Within r2SCAN+U, tetragonal Mg₃NiO₄ (I4/mmm, No. 139) is found to have a largest atomic moment of 1.66 μB, a magnetisation of 0.00 T and a lead of parallel spins over the best other order of -93 meV per magnetic atom.
monoclinic VAs₂ (vanadium diarsenide) (C2/m, No. 12) was studied in r2SCAN, where its density equals 6.95 g/cm³, its energy above competing phases equals 7 meV/atom, its cohesive energy equals 3.90 eV/atom and its states at Fermi level equals 0.13 per eV per atom.
LiCr2B3 (P63/mmc) was studied in r2SCAN, where its density equals 5.18 g/cm³, its cohesive energy equals 4.46 eV/atom and its states at Fermi level equals 0.40 per eV per atom.
rhombohedral Ba₂Sr₂NiO₅ (R3̄m, No. 166) was studied in r2SCAN+U, where its density equals 5.87 g/cm³ and its energy above competing phases equals 166 meV/atom.
orthorhombic Rh₂Ga (Cmmm, No. 65) was studied in PBE, where its volume equals 14 Å³/atom.
orthorhombic Rb₂PdI₅ (Cmmm, No. 65) was studied in r2SCAN+rVV10, where its density equals 4.55 g/cm³, its energy above competing phases equals 22 meV/atom, its cohesive energy equals 2.62 eV/atom and its states at Fermi level equals 0.16 per eV per atom.
ReRu2B5 (P-6m2) was studied in r2SCAN, where its centre of the filled Ru d states equals -3.92 eV.
trigonal BiAsO₄ (bismuth orthoarsenate) (P3₁21, No. 152) was studied in PBE, where its net moment equals 0.0 μB/atom.